Computed values

## MgO (P3m1)
PET-OMat-S (machine-learned potential) results
lowest zone-center optical phonon frequency (negative if imaginary): 85.32 1/cm